Simulation summary

Within HSE12s+SOC, the (11-20) facet of hexagonal SrPtZn [P-6m2, no. 187] (4.3 Å thick) is found to have a computed energy gap of 0.00 eV.
The (100) facet of tetragonal Au3In4Sn2 [I-4m2, no. 119] (9.3 Å thick) was studied in vdW-DF, where its average DOS within approximately ±0.2 eV of the Fermi level equals 0.427 states/eV per atom.